Relaxed structures from a DFT study of interstitial H at the threading screw (c-type) dislocation in AlN (P63mc)

They can include metastable forms and reference structures, such as a clean host or a free molecule. Learned potentials proposed many of the starting structures, and made any amorphous part.

The defect in the dipole's cell (Al336HN336, charge +1), relaxed in r2SCAN:
673
Lattice="17.0646 -18.8737 2.4891 20.2065 18.8737 -2.4891 0 0 9.9566" pbc="T T T"
N 26.648 11.687 -1.416
N 17.38 11.672 -1.32
N 15.839 14.335 -1.29
N 20.465 11.69 -1.199
N 23.557 11.697 -1.233
N 18.917 14.399 -1.083
Al 14.228 9.887 -1.02
N 22.014 14.403 -1.041
Al 26.671 9.887 -0.873
Al 15.798 7.22 -0.825
Al 25.104 7.206 -0.751
Al 17.354 9.876 -0.762
Al 15.798 12.531 -0.815
N 20.458 17.104 -0.781
Al 20.456 9.883 -0.651
Al 23.56 9.893 -0.69
Al 25.124 12.582 -0.672
Al 17.342 4.502 -0.561
Al 18.898 7.186 -0.649
Al 22.003 7.191 -0.624
Al 18.908 12.575 -0.613
Al 22.015 12.583 -0.568
Al 20.445 4.496 -0.473
Al 23.553 4.499 -0.53
Al 17.352 15.254 -0.488
Al 20.466 15.272 -0.376
Al 18.894 1.808 -0.239
Al 21.995 1.807 -0.234
N 34.333 1.801 -0.222
N 4.913 4.511 -0.106
Al 1.802 0.887 0.099
Al 4.901 0.887 0.094
N 7.98 4.621 0.095
Al 14.113 -0.922 0.195
Al 7.943 0.932 0.25
Al 35.951 0.881 0.154
N 31.014 1.741 0.185
N 9.335 2.081 0.173
N 32.816 4.492 0.231
Al 26.508 -0.938 0.264
Al 32.756 0.889 0.312
N 9.599 7.216 0.399
Al 15.766 -3.58 0.49
Al 25.06 -3.599 0.509
Al 6.456 3.601 0.481
N 11.158 9.906 0.542
N 11.068 -4.501 0.6
Al 29.585 -1.508 0.585
N 11.158 4.51 0.585
N 29.761 -4.494 0.688
Al 11.063 1.504 0.672
N 29.686 4.517 0.679
Al 12.666 -3.527 0.823
Al 7.98 6.355 0.806
N 12.709 7.211 0.758
Al 26.594 -6.346 0.886
Al 28.041 -3.764 0.94
Al 31.286 3.571 0.929
Al 9.448 3.778 0.881
N 28.182 7.202 0.881
N 14.257 9.906 0.881
N 12.872 1.965 1.034
N 26.633 9.883 1.026
N 7.983 -4.482 1.057
N 26.578 4.537 1.11
N 14.279 4.556 1.093
N 15.815 7.212 1.076
N 25.067 7.208 1.145
N 17.365 9.892 1.136
N 15.818 12.583 1.08
Al 11.134 -6.283 1.18
N 31.384 -1.916 1.16
N 9.567 -1.732 1.224
Al 11.117 6.308 1.165
N 20.451 9.893 1.249
N 23.538 9.903 1.21
N 25.094 12.6 1.23
Al 9.575 -8.986 1.321
Al 29.732 -6.297 1.276
N 28.066 1.879 1.256
N 17.342 4.473 1.339
Al 29.775 6.304 1.287
N 18.899 7.18 1.251
N 21.989 7.187 1.277
Al 12.671 9 1.318
N 18.912 12.6 1.287
N 22.002 12.604 1.332
N 4.907 -4.473 1.35
N 20.436 4.472 1.428
N 23.527 4.482 1.372
N 17.37 15.301 1.408
Al 9.57 -3.613 1.511
N 6.435 -1.771 1.53
Al 28.222 8.993 1.469
Al 14.22 11.688 1.482
N 20.461 15.302 1.522
Al 8.021 -6.296 1.553
Al 31.316 -3.668 1.633
N 15.766 1.748 1.574
N 25.051 1.781 1.552
Al 12.702 3.684 1.556
Al 28.159 3.725 1.595
Al 14.233 6.344 1.573
Al 26.641 6.335 1.64
Al 15.786 9.003 1.623
N 3.356 -1.768 1.675
N 34.405 -1.763 1.662
N 18.874 1.768 1.662
N 21.977 1.77 1.667
Al 25.101 8.998 1.719
Al 26.657 11.658 1.667
Al 29.573 1.084 1.818
Al 17.331 6.294 1.81
Al 18.897 8.98 1.801
Al 22.002 8.989 1.835
Al 17.354 11.669 1.757
Al 23.56 11.687 1.846
Al 15.811 14.335 1.762
Al 6.476 -3.606 1.918
Al 15.768 3.605 1.91
Al 20.441 6.289 1.909
Al 23.545 6.299 1.856
Al 20.457 11.68 1.878
N 17.297 -0.931 1.984
N 20.414 -0.925 1.971
N 23.506 -0.928 2.001
N 1.798 0.925 1.999
N 4.902 0.933 1.999
N 35.949 0.927 2.047
Al 25.087 3.617 1.951
Al 18.911 14.368 1.996
Al 22.016 14.376 2.037
Al 3.368 -3.599 2.082
N 14.091 -0.977 2.115
N 26.521 -0.93 2.117
N 7.948 0.946 2.115
Al 18.878 3.599 2.069
Al 21.985 3.6 2.081
Al 7.889 -0.881 2.223
Al 10.675 -0.711 2.204
N 29.301 -0.699 2.167
Al 14.133 0.946 2.183
Al 26.538 0.902 2.23
N 32.763 0.954 2.216
N 18.863 -14.377 2.338
N 18.869 -3.613 2.253
N 21.983 -3.613 2.268
Al 32.802 -0.96 2.283
Al 4.902 -0.908 2.34
Al 17.311 0.909 2.33
Al 23.518 0.912 2.345
Al 20.47 17.065 2.292
N 15.734 -14.382 2.439
N 20.429 -6.296 2.434
N 15.751 -3.619 2.385
N 25.095 -3.614 2.415
Al 1.811 -0.908 2.386
Al 35.973 -0.912 2.392
Al 20.422 0.909 2.359
N 10.977 1.007 2.436
N 6.473 3.626 2.387
N 17.311 -11.692 2.519
N 20.424 -11.678 2.485
N 18.872 -8.991 2.519
N 21.981 -8.976 2.55
N 17.317 -6.302 2.489
N 23.546 -6.299 2.529
N 23.523 -11.64 2.603
N 15.764 -9.005 2.634
N 14.195 -11.685 2.7
N 25.103 -8.984 2.732
N 14.208 -6.34 2.69
N 12.638 -3.681 2.728
Al 15.737 -1.769 2.723
Al 18.861 -1.783 2.657
Al 21.961 -1.783 2.671
H 30.156 -0.818 2.699
Al 3.357 1.785 2.68
N 9.553 3.703 2.74
N 8.025 6.334 2.705
N 26.656 -6.299 2.786
N 28.189 -3.615 2.799
Al 25.03 -1.779 2.789
Al 6.438 1.79 2.776
Al 34.412 1.766 2.813
N 31.306 3.709 2.811
Al 17.316 -15.294 2.887
Al 20.422 -15.292 2.86
N 12.643 -8.993 2.889
Al 20.424 -4.479 2.906
Al 18.876 -12.596 3.037
N 11.076 -11.679 3.004
Al 17.325 -4.48 2.962
Al 23.526 -4.482 2.99
Al 28.058 -1.755 3.047
Al 9.493 1.857 3.044
Al 4.909 4.49 2.969
Al 14.206 -15.297 3.069
Al 15.773 -12.597 3.144
Al 21.971 -12.583 3.08
Al 17.333 -9.899 3.146
Al 20.427 -9.886 3.107
Al 18.88 -7.185 3.068
Al 21.975 -7.175 3.093
N 11.086 -6.301 3.081
N 11.159 6.285 3.065
Al 23.516 -9.864 3.221
N 9.536 -8.987 3.22
Al 15.79 -7.206 3.193
N 29.783 -6.249 3.178
Al 14.242 -4.538 3.174
Al 7.977 4.529 3.226
N 29.74 6.308 3.187
N 12.71 8.98 3.218
Al 14.23 -9.892 3.329
Al 25.073 -7.185 3.273
Al 26.609 -4.49 3.276
Al 12.726 -1.958 3.315
Al 32.906 4.549 3.28
Al 12.668 -12.584 3.393
N 9.427 -3.721 3.381
Al 31.441 1.982 3.387
N 28.193 8.995 3.368
N 14.268 11.68 3.38
Al 26.634 -9.869 3.472
Al 12.681 -7.2 3.478
N 7.96 -6.326 3.453
N 31.35 -3.529 3.548
N 12.669 3.527 3.453
N 28.089 3.756 3.455
N 14.249 6.276 3.468
N 26.607 6.34 3.539
Al 9.566 7.199 3.47
N 15.81 8.979 3.521
Al 11.125 -9.89 3.627
Al 28.187 -7.174 3.583
N 25.082 9.001 3.618
Al 11.124 9.894 3.622
N 26.639 11.674 3.568
N 15.86 14.355 3.648
Al 11.103 -4.511 3.666
N 29.69 1.386 3.651
Al 11.074 4.502 3.683
N 17.348 6.269 3.709
N 18.912 8.971 3.7
N 22.001 8.983 3.735
N 17.382 11.668 3.651
N 23.554 11.702 3.746
Al 9.57 -7.204 3.839
Al 29.709 -4.466 3.773
N 6.433 -3.572 3.828
N 10.966 -1.367 3.799
N 15.785 3.563 3.801
Al 29.769 4.523 3.764
N 20.446 6.271 3.808
N 23.535 6.279 3.758
Al 12.662 7.193 3.848
N 20.466 11.688 3.779
N 25.075 3.581 3.857
N 18.927 14.39 3.896
N 22.02 14.404 3.938
N 3.346 -3.57 3.982
N 18.885 3.572 3.967
N 21.983 3.572 3.98
Al 28.216 7.21 3.951
Al 14.226 9.881 3.961
N 7.908 -0.863 4.071
N 14.124 0.866 4.098
N 26.572 0.871 4.078
Al 14.197 4.487 4.147
Al 26.663 9.882 4.11
Al 7.973 -4.59 4.174
Al 9.291 -2.051 4.204
N 4.887 -0.873 4.24
N 32.846 -0.872 4.205
N 17.309 0.876 4.222
N 23.529 0.879 4.245
Al 27.996 2.026 4.156
Al 26.607 4.595 4.234
Al 15.776 7.188 4.153
Al 25.087 7.224 4.232
Al 17.347 9.867 4.214
Al 15.808 12.538 4.151
N 20.484 17.103 4.193
N 1.805 -0.876 4.284
N 35.982 -0.872 4.285
N 20.429 0.88 4.258
Al 12.456 1.765 4.253
Al 18.887 7.181 4.327
Al 20.451 9.881 4.327
Al 23.553 9.899 4.29
Al 25.123 12.585 4.307
Al 4.909 -4.5 4.429
Al 17.313 4.491 4.415
Al 21.994 7.192 4.355
Al 18.91 12.568 4.367
Al 22.014 12.584 4.411
Al 20.432 4.494 4.505
Al 23.538 4.502 4.45
Al 17.372 15.249 4.49
Al 31.462 -1.976 4.58
N 15.806 -1.825 4.618
N 18.895 -1.811 4.556
N 22.012 -1.809 4.572
N 3.384 1.812 4.581
Al 15.706 1.802 4.594
Al 20.475 15.271 4.601
Al 6.44 -1.805 4.668
N 25.161 -1.803 4.693
Al 34.436 -1.816 4.698
N 6.52 1.813 4.677
Al 18.862 1.805 4.732
Al 21.981 1.807 4.748
Al 25.089 1.809 4.671
N 34.464 1.819 4.708
N 17.312 -15.263 4.786
N 20.426 -15.26 4.76
N 20.446 -4.497 4.807
Al 3.36 -1.806 4.76
N 18.877 -12.578 4.937
N 17.333 -4.508 4.861
N 23.574 -4.495 4.893
N 28.387 -1.794 4.924
N 9.701 1.861 4.901
N 4.939 4.502 4.872
N 14.195 -15.262 4.962
N 15.761 -12.578 5.043
N 21.987 -12.566 4.981
N 17.33 -9.898 5.046
N 20.437 -9.881 5.008
N 18.886 -7.195 4.968
N 22 -7.183 4.994
Al 20.445 -0.884 5.049
N 23.547 -9.867 5.119
N 15.79 -7.228 5.091
N 14.268 -4.616 5.069
N 12.915 -2.075 5.148
Al 17.348 -0.883 5.056
Al 23.562 -0.878 5.084
Al 1.832 0.887 5.078
Al 4.941 0.884 5.083
Al 36.017 0.885 5.13
N 8.058 4.52 5.116
Al 17.319 -17.091 5.192
N 14.212 -9.878 5.228
N 25.119 -7.189 5.17
N 26.709 -4.494 5.165
Al 14.307 -0.926 5.221
Al 26.76 -0.902 5.2
Al 8.132 0.926 5.179
N 31.589 2.067 5.203
N 32.906 4.602 5.181
N 12.657 -12.535 5.283
Al 18.89 -3.578 5.332
Al 21.996 -3.578 5.345
Al 32.981 0.937 5.349
Al 18.877 -14.393 5.416
N 26.672 -9.879 5.37
N 12.651 -7.205 5.38
N 9.611 7.199 5.368
Al 15.778 -14.394 5.517
N 11.094 -9.885 5.527
N 28.242 -7.19 5.48
Al 20.436 -6.276 5.512
Al 15.794 -3.595 5.451
Al 25.106 -3.576 5.505
Al 6.481 3.583 5.475
N 11.158 9.886 5.521
Al 17.335 -11.696 5.597
Al 20.428 -11.685 5.563
Al 18.885 -8.985 5.596
Al 21.978 -8.972 5.63
Al 17.342 -6.286 5.563
Al 23.54 -6.275 5.611
N 11.091 -4.502 5.565
Al 11.187 -1.496 5.65
Al 29.873 1.434 5.584
N 11.179 4.505 5.576
Al 23.515 -11.664 5.69
Al 15.799 -9.001 5.714
N 9.54 -7.198 5.739
N 29.836 -4.488 5.667
N 29.761 4.505 5.669
N 12.706 7.193 5.744
Al 14.241 -11.67 5.776
Al 25.083 -8.979 5.809
Al 14.271 -6.347 5.783
Al 28.221 -3.509 5.849
Al 9.581 3.532 5.802
Al 8.019 6.298 5.776
Al 26.645 -6.282 5.855
Al 12.802 -3.771 5.857
N 28.192 7.208 5.852
N 14.262 9.882 5.86
Al 12.682 -8.991 5.967
N 9.377 -1.958 6.016
N 28.075 1.941 5.989
Al 31.447 3.736 5.98
N 14.267 4.486 6.03
N 15.81 7.187 6.049
N 26.646 9.902 6.009
N 15.855 12.527 6.048
Al 11.129 -11.671 6.089
Al 11.133 -6.299 6.145
N 7.97 -4.548 6.078
N 26.615 4.549 6.133
N 25.079 7.212 6.131
N 17.373 9.867 6.112
N 12.682 1.738 6.195
Al 11.114 6.286 6.155
N 18.904 7.173 6.228
N 20.457 9.889 6.228
N 23.545 9.907 6.19
N 25.108 12.61 6.206
Al 9.577 -8.987 6.297
Al 29.737 -6.284 6.261
N 4.907 -4.467 6.329
N 17.344 4.475 6.317
Al 29.783 6.309 6.253
N 21.996 7.183 6.256
Al 12.673 8.985 6.296
N 18.923 12.59 6.268
N 22.011 12.604 6.311
N 31.463 -1.847 6.395
N 20.446 4.47 6.406
N 23.545 4.472 6.351
Al 28.231 9 6.445
Al 14.237 11.664 6.449
N 17.387 15.286 6.396
Al 9.549 -3.676 6.538
N 15.816 1.775 6.498
Al 12.68 3.618 6.484
Al 28.199 3.658 6.55
Al 14.229 6.298 6.527
N 20.475 15.302 6.5
Al 8.015 -6.336 6.556
N 34.485 -1.783 6.598
N 6.485 -1.742 6.564
N 25.134 1.744 6.573
N 18.896 1.769 6.633
N 22.005 1.766 6.649
Al 26.658 6.342 6.629
Al 15.788 8.983 6.596
Al 26.682 11.69 6.645
Al 31.341 -3.722 6.663
N 3.376 -1.764 6.661
Al 25.111 9.007 6.698
Al 17.373 11.639 6.736
Al 17.335 6.291 6.788
Al 23.556 6.294 6.833
Al 18.906 8.971 6.78
Al 22.01 8.987 6.813
Al 23.572 11.692 6.823
Al 15.863 14.256 6.767
Al 6.483 -3.6 6.898
N 20.449 -0.925 6.949
Al 15.776 3.608 6.887
Al 25.115 3.602 6.924
Al 20.448 6.286 6.887
Al 20.468 11.676 6.857
N 17.346 -0.93 6.962
N 23.57 -0.932 6.977
N 1.825 0.926 6.979
N 4.947 0.935 6.978
N 35.992 0.928 7.035
Al 18.887 3.599 7.043
Al 18.928 14.362 6.973
Al 22.03 14.378 7.015
N 17.338 -17.06 7.091
Al 3.374 -3.596 7.065
N 26.78 -0.99 7.115
N 14.302 -0.94 7.086
Al 30.179 -0.824 7.133
N 8.155 0.981 7.1
Al 21.999 3.597 7.06
N 18.887 -3.612 7.232
N 22 -3.614 7.244
Al 8.119 -0.941 7.17
Al 11.572 0.721 7.178
Al 14.361 0.887 7.194
Al 26.763 0.939 7.165
N 32.946 0.919 7.21
N 18.883 -14.375 7.316
Al 4.941 -0.905 7.324
Al 33.033 -0.905 7.329
Al 17.351 0.91 7.303
Al 20.446 0.909 7.335
Al 23.563 0.908 7.319
N 29.983 0.889 7.312
Al 20.488 17.065 7.276
N 15.77 -14.366 7.416
N 20.437 -6.298 7.412
N 15.776 -3.621 7.357
N 25.119 -3.623 7.398
N 11.274 -0.996 7.411
Al 1.833 -0.907 7.367
Al 36.02 -0.912 7.376
N 6.494 3.622 7.371
N 17.325 -11.685 7.497
N 20.437 -11.682 7.465
N 18.88 -8.991 7.497
N 21.99 -8.986 7.53
N 17.328 -6.303 7.464
N 23.552 -6.301 7.509
N 23.547 -11.674 7.586
N 15.775 -8.993 7.614
Al 18.892 -1.782 7.638
Al 21.995 -1.784 7.644
N 14.223 -11.648 7.676
N 25.105 -9 7.706
N 14.226 -6.326 7.684
N 26.661 -6.339 7.745
N 12.697 -3.696 7.716
N 28.23 -3.696 7.748
Al 15.812 -1.785 7.744
Al 25.111 -1.774 7.724
Al 3.383 1.786 7.656
Al 6.51 1.772 7.711
N 9.609 3.686 7.707
N 8.037 6.341 7.668
Al 20.441 -15.293 7.838
Al 34.457 1.784 7.831
Al 17.339 -15.291 7.866
N 12.649 -8.981 7.867
Al 17.34 -4.485 7.937
Al 20.436 -4.48 7.884
N 31.321 3.612 7.867
Al 14.243 -15.275 8.027
Al 18.886 -12.595 8.016
N 11.094 -11.661 7.991
Al 18.886 -7.186 8.046
N 11.091 -6.276 8.046
Al 23.536 -4.481 7.971
Al 12.757 -1.85 8.018
Al 4.92 4.482 7.951
Al 15.787 -12.585 8.12
Al 21.983 -12.593 8.062
Al 17.339 -9.895 8.126
Al 20.432 -9.889 8.086
Al 21.981 -7.181 8.071
Al 31.307 1.76 8.138
N 11.162 6.305 8.056
Al 23.525 -9.886 8.196
N 9.541 -8.968 8.199
Al 15.801 -7.199 8.18
Al 25.074 -7.203 8.243
N 29.783 -6.301 8.163
Al 14.272 -4.522 8.201
Al 26.62 -4.541 8.207
Al 8.005 4.541 8.155
N 29.737 6.274 8.153
N 12.711 8.99 8.196
Al 14.241 -9.871 8.311
Al 28.102 -1.968 8.297
Al 9.521 1.963 8.295
Al 32.907 4.495 8.298
N 28.197 8.983 8.345
Al 12.709 -12.532 8.379
Al 26.634 -9.888 8.447
N 9.581 -3.519 8.435
N 12.821 3.726 8.354
N 14.288 6.331 8.428
N 14.264 11.682 8.351
Al 12.685 -7.188 8.452
N 8.001 -6.268 8.45
N 31.451 -3.767 8.511
N 28.174 3.547 8.465
N 26.639 6.297 8.523
Al 9.566 7.201 8.453
N 15.819 8.998 8.497
Al 11.128 -9.875 8.609
Al 28.183 -7.199 8.565
Al 11.145 4.515 8.642
N 25.094 8.992 8.595
Al 11.12 9.886 8.6
Al 11.176 -4.494 8.663
Al 29.786 4.494 8.742
N 17.36 6.279 8.691
N 23.546 6.274 8.732
N 18.916 8.974 8.68
N 22.006 8.982 8.713
Al 9.588 -7.184 8.83
Al 29.748 -4.524 8.751
N 6.464 -3.557 8.789
N 29.896 -1.429 8.757
N 11.281 1.375 8.776
N 15.816 3.577 8.797
N 25.087 3.565 8.82
N 20.455 6.272 8.786
Al 12.678 7.207 8.814
N 18.903 3.573 8.942
Al 28.227 7.198 8.938
N 3.365 -3.568 8.963
N 14.339 0.868 9.042
N 21.995 3.572 8.958
Al 8.055 -4.481 9.131
N 8.127 -0.86 9.085
N 26.679 0.847 9.093
Al 14.277 4.594 9.146
Al 9.799 -1.759 9.239
N 4.942 -0.872 9.216
N 32.964 -0.894 9.179
N 17.361 0.876 9.202
N 20.445 0.878 9.234
N 23.544 0.871 9.214
Al 12.958 2.057 9.178
Al 26.644 4.529 9.182
Al 31.571 -2.068 9.275
N 1.824 -0.877 9.265
N 36 -0.88 9.275
Al 4.94 -4.488 9.404
Al 28.151 1.902 9.359
N 18.858 -1.811 9.538
N 21.963 -1.816 9.542
Al 6.546 -1.797 9.583
N 15.724 -1.81 9.646
N 25.028 -1.834 9.614
N 3.349 1.813 9.555
N 6.441 1.829 9.607
Al 15.811 1.808 9.634
Al 25.11 1.808 9.609
N 20.438 -15.26 9.737
Al 3.393 -1.803 9.731
Al 34.467 -1.827 9.723
N 17.323 -15.261 9.767
N 17.304 -4.501 9.84
N 20.423 -4.5 9.784
N 14.209 -15.263 9.932
N 18.877 -12.576 9.916
N 18.871 -7.193 9.947
N 23.533 -4.512 9.87
N 12.541 -1.856 9.875
N 15.761 -12.576 10.021
N 21.989 -12.574 9.961
N 17.32 -9.89 10.026
N 20.431 -9.884 9.986
N 21.983 -7.19 9.971
Al 17.305 -0.881 10.046
Al 20.412 -0.885 10.027
N 23.536 -9.879 10.094
N 15.762 -7.202 10.077
N 25.085 -7.229 10.143
N 26.596 -4.621 10.106
N 14.187 -4.517 10.092
N 27.889 -2.096 10.113
Al 23.493 -0.885 10.053
Al 17.342 -17.088 10.175
N 14.203 -9.884 10.211
N 12.652 -12.575 10.28
N 26.666 -9.883 10.35
Al 18.869 -3.579 10.31
Al 21.969 -3.581 10.324
Al 18.884 -14.392 10.394
N 12.636 -7.199 10.35
Al 15.781 -14.39 10.492
Al 20.428 -11.687 10.541
N 11.09 -9.893 10.507
N 28.221 -7.202 10.468
Al 17.327 -6.28 10.546
Al 20.424 -6.277 10.49
Al 17.331 -11.692 10.575
Al 18.878 -8.984 10.575
Al 21.972 -8.977 10.606
Al 23.521 -6.288 10.584
Al 23.517 -11.671 10.66
Al 15.784 -8.99 10.694
N 9.543 -7.192 10.726
Al 14.235 -11.681 10.759
Al 25.068 -9 10.787
Al 14.228 -6.295 10.756
Al 12.676 -8.986 10.946
Al 11.123 -11.686 11.062
N 17.292 -17.065 12.076
